in-plane Ru diffusion at the Cu(111)/TiN(111) coincidence interface (Ti-terminated TiN), 4:3 coincidence cell, rotation angle 30°, TiN strained by -2.4% and -2.4% by RPBE (remark: the same calculation in r2SCAN missed its lab check; an idealized interface) -> substitutional Ru energy relative to the most stable Ru site there 0.00 eV, excess energy of the Ru_Cu–V_Cu defect complex over the most favorable Ru state there 0.92 eV